First-principles data

We ran r²SCAN+rVV10 on Nb3Br7Cl [P3m1] and found that its effective mass of holes in the a–b plane is 6.7 m_0 and its hole mass parallel to the c-axis is 32 m_0.